First-principles data

We ran RPBE on diffusion of the pair of substitutional Mg and a vacancy on Al sites along the Σ3 (112)[1-10] symmetric tilt grain boundary in L12 Al3Sc (remark: not checked against measurements) and found that its segregation energy referenced to the identical defect in bulk Al3Sc (negative values favor segregation) is -0.42 eV.